r2SCAN gives Al4 Pt1 Rh2 (space group #166) a lattice constant a of 4.202 Å, a lattice constant c of 20.30 Å, a density of 8.165 g/cm³, a mean distance to the nearest neighbour of 2.513 Å and a mean distance from Al to its 11 nearest neighbours of 2.741 Å. PBEsol gives F2 S1 Sc2 Se1 (space group #11) (4:4 superlattice) (remark: doubtful: the gap is so narrow that the bands may be inverted) a mean electron mass of 0.47 electron masses.